First-principles data

Within r²SCAN+U, orthorhombic RbMnZrF7 (Cmcm) is found to have a formation energy of -3.59 eV/atom.

Within HSE06+SOC, monoclinic Sn3SeS3 (P2_1/m) is found to have a undoped Seebeck coefficient (best conducting, 300 K) of 154 μV/K, a undoped Seebeck coefficient (best conducting, 600 K) of 183 μV/K, a undoped Seebeck coefficient (best conducting, 900 K) of 159 μV/K, a undoped Seebeck coefficient (second, 300 K) of -30 μV/K, a undoped Seebeck coefficient (second, 600 K) of -4 μV/K and a undoped Seebeck coefficient (second, 900 K) of 2 μV/K.